{"formula": "Ga2Mg4N", "sg": "I41/amd", "xc": "PET-OMAD-S (machine-learned potential)", "second-order elastic constant C44 [GPa]": 55.58, "Poisson's ratio (Voigt–Reuss–Hill average)": 0.205, "longitudinal sound speed in the polycrystalline material [km/s]": 5.861, "transverse acoustic velocity v_T in polycrystalline form [km/s]": 3.570, "Debye temperature from elastic constants [K]": 464.2}
{"formula": "Ge6Os7Yb4", "sg": "Im-3m", "case": "La at the Yb position, 1 out of 8", "xc": "HSEsol", "DOS near E_F (about ±0.4 eV) [states/eV per atom]": 0.542}
{"formula": "ordered SiSe0.75S0.25", "sg": "C2", "xc": "vdW-DF2", "E_form [eV atom⁻¹]": -0.27}
{"formula": "AsLa2Te", "sg": "Pmmn", "xc": "r2SCAN+D4", "calculated band gap [eV]": 0.00}
{"formula": "As2CoRuSr", "sg": "I-4m2", "case": "Ba at the Sr position, 1 out of 5", "xc": "DFT (r2SCAN)", "cell length a [Å]": 3.972, "unit-cell edge length c [Å]": 12.30, "avg. dopant–NN distance (16 neighbors) [Å]": 3.500, "volume change per atom [%]": 1.695}
{"formula": "Fe3In", "sg": "P63/mmc", "xc": "DFT (PBEsol)", "E_form [eV atom⁻¹]": 0.10}
{"formula": "Mo3SSe4Te", "sg": "Cm", "xc": "r2SCAN+D3(BJ)", "volume per atom [Å³/atom]": 21.0}
{"formula": "Au2CuPd2", "sg": "C2/m", "xc": "DFT (r2SCAN)", "cell length a [Å]": 8.856, "b-axis lattice constant [Å]": 3.875, "unit-cell edge length c [Å]": 8.936, "lattice parameter β (conventional cell) [deg]": 90.38}
{"formula": "ordered Hf0.5Zr1.5Pd", "sg": "P4mm", "xc": "LAK", "DOS near E_F (about ±0.4 eV) [states/eV per atom]": 0.646}
{"formula": "Mo5Nb6Pt", "sg": "Immm", "xc": "PET-OMat-S (machine-learned potential)", "bulk modulus K [GPa]": 213}
{"formula": "Al2B3GaN6", "sg": "Pm", "case": "neutral antisite Ga on the Al sublattice (site 2 of 2), 24-atom host supercell", "xc": "hybrid DFT (HSE06)", "average outward movement of the atoms coordinating the defect site [Å]": 0.040, "maximum host-atom displacement Δr_max [Å]": 0.046}
{"formula": "Cr3MnRuV3", "sg": "Pmmm", "xc": "DFT (r2SCAN)", "remark": "doubtful: a missing or small moment may come from starting with too little spin, or none", "bulk modulus K [GPa]": 261}
{"formula": "HfNb2O9Sr3", "sg": "P4/mmm", "case": "neutral O vacancy defect (site 2 of 4), 30-atom host supercell", "xc": "PBEsol+DMFT", "highest long-lived on-site d-electron moment in the paramagnetic (PM) phase [μ_B]": 0.168, "largest instantaneous d-shell moment m_inst [μ_B]": 1.496}
{"formula": "CrFePd3Pt3", "sg": "Amm2", "xc": "MS-PBEl", "calculated band gap [eV]": 0.00}
{"formula": "RbC", "sg": "Pnma", "case": "(010) surface, 11.7 Å film", "xc": "hybrid DFT (HSE06)", "calculated E_g (direct) [eV]": 3.131}
{"formula": "Hf2ScZr4", "sg": "R-3m", "xc": "PET-OMAD-S (machine-learned potential)", "second-order elastic constant C44 [GPa]": 27.42, "Poisson's ratio (Voigt–Reuss–Hill average)": 0.335, "longitudinal sound speed in the polycrystalline material [km/s]": 3.901, "transverse acoustic velocity v_T in polycrystalline form [km/s]": 1.945, "Debye temperature from elastic constants [K]": 230.6}